[DFT (PBEsol)] Pd₅Si (palladium silicide) (space group No. 63), neutral Si vacancy, periodic cell with 36 atoms: density of states within about 0.4 eV of the Fermi level = 0.828 states/eV per atom
[DFT (r2SCAN)] LaCu2GaGe (space group P4/nmm), Al substituting for Ga, 25% Al: density of states within about 0.4 eV of the Fermi level = 0.385 states/eV per atom
[DFT (PBEsol)] Be12Au (space group I4/mmm), Cu substituting for Au, 1 in 4: density of states within about 0.4 eV of the Fermi level = 0.243 states/eV per atom
[MVS] Ba₃Ta₂O₇ (barium tantalum oxide) (space group No. 139): density of states within about 0.4 eV of the Fermi level = 0.244 states/eV per atom
[DFT (r2SCAN)] Cu-Zn compound Cu₇Zn (space group No. 225): density of states within about 0.4 eV of the Fermi level = 0.278 states/eV per atom
[rev-vdW-DF2] La₂AsBr₂ (space group No. 164): density of states within about 0.4 eV of the Fermi level = 0.372 states/eV per atom
[DFT (PBEsol)] layered perovskite Sr₂VO₄: density of states within about 0.4 eV of the Fermi level = 0.295 states/eV per atom, spin polarisation near the Fermi level = 70.39 %, largest spin moment on one atom = 0.595 μB
[DFT (r2SCAN)] La-Sc-Zn compound LaSc₂Zn (space group No. 123), neutral La-on-Sc antisite, periodic cell with 32 atoms: density of states within about 0.4 eV of the Fermi level = 1.096 states/eV per atom
[vdW-DF2] YSi₂ (yttrium silicide) (space group No. 191), Ru-for-Si substitution, 1 of 16 replaced: density of states within about 0.4 eV of the Fermi level = 0.426 states/eV per atom
[N12] Mn-Pd-Zn compound Mn₃Pd₄Zn (space group No. 139), neutral Mn vacancy (next to 4 Mn and 8 Pd), periodic cell with 32 atoms: density of states within about 0.4 eV of the Fermi level = 0.453 states/eV per atom, spin polarisation near the Fermi level = -1.47 %, net spin moment of the cell = 4.582 μB, largest spin moment on one atom = 3.838 μB
[DFT (LDA)] MoPAs (space group C2/m), neutral As vacancy, 36-atom cell: density of states within about 0.4 eV of the Fermi level = 0.420 states/eV per atom
[mBEEF] V-Ni-In compound VNi₆In (space group No. 123): density of states within about 0.4 eV of the Fermi level = 0.656 states/eV per atom
[DFT (LDA)] ordered Sn₀.₅Ge₀.₄₃₇₅Si₀.₀₆₂₅ (space group No. 1), As-for-Sn substitution (site 3 of 8), 1 of 16 replaced: density of states within about 0.4 eV of the Fermi level = 0.167 states/eV per atom
[HISS] Zr₂InN (zirconium indium nitride) (space group No. 11), O-for-N substitution, 1 of 8 replaced: density of states within about 0.4 eV of the Fermi level = 0.415 states/eV per atom
[hybrid DFT (HSE06)] Zr₃CN₂ (space group No. 187), F-for-N substitution (site 1 of 2), 1 of 12 replaced (remark: doubtful: the average over energy may be far from the value at the Fermi level itself, and can even change the other way): density of states within about 0.4 eV of the Fermi level = 0.215 states/eV per atom
[DFT (PBEsol)] half-Heusler MnPtSn: density of states within about 0.4 eV of the Fermi level = 0.595 states/eV per atom, spin polarisation near the Fermi level = -13.67 %, shear modulus (Hill average) = 29.65 GPa, Young's modulus (Hill average) = 82.11 GPa, elastic constant C11 = 150.8 GPa, elastic constant C12 = 103.0 GPa
[sX-LDA] Nb-Rh compound NbRh (space group No. 123), W-for-Nb substitution, 25% W doping: density of states within about 0.4 eV of the Fermi level = 0.701 states/eV per atom
[DFT (PBEsol)] Pd5SnGe (space group P4/mmm), neutral Pd vacancy (11-fold site), 28-atom cell: density of states within about 0.4 eV of the Fermi level = 0.243 states/eV per atom
[AM05] Co-Pd-Ni compound Co₂PdNi (space group No. 187): density of states within about 0.4 eV of the Fermi level = 1.118 states/eV per atom, spin polarisation near the Fermi level = -62.70 %, largest spin moment on one atom = 1.746 μB
[DFT (r2SCAN)] Hf-Fe-Pt compound Hf₃FePt₁₂ (space group No. 123): density of states within about 0.4 eV of the Fermi level = 0.388 states/eV per atom, spin polarisation near the Fermi level = -24.39 %, largest spin moment on one atom = 3.707 μB
[r2SCAN+SOC] ordered Sr₀.₇₅Ca₀.₂₅Al₂ (space group No. 156), Ga-for-Al substitution (site 1 of 4), 1 of 24 replaced: density of states within about 0.4 eV of the Fermi level = 0.452 states/eV per atom
[HSEsol] Zr6CoGa2 (space group P-62m), Ta substituting for Zr (14-fold site), 16.7% Ta: density of states within about 0.4 eV of the Fermi level = 0.731 states/eV per atom
[DFT (r2SCAN)] Ta-Al compound TaAl (space group No. 141): density of states within about 0.4 eV of the Fermi level = 0.536 states/eV per atom
[MS0] Mn-Fe-Al compound MnFe₂Al₃ (space group No. 10): density of states within about 0.4 eV of the Fermi level = 0.481 states/eV per atom, spin polarisation near the Fermi level = -34.24 %, largest spin moment on one atom = 2.429 μB